Simulation summary

DFT-PBEsol run on La2AgAuIn2Ga4 in C2 finished: formation energy from the elements = -0.55 eV per atom
DFT-PBEsol run on MnFe3 in Pm-3m (remark: doubtful) finished: formation energy from the elements = -0.04 eV per atom
DFT-PBEsol run on NbZr2 in P6/mmm finished: formation energy from the elements = 0.16 eV per atom
DFT (r2SCAN) run on Nb8Ir in I4/mmm finished: formation energy from the elements = -0.21 eV per atom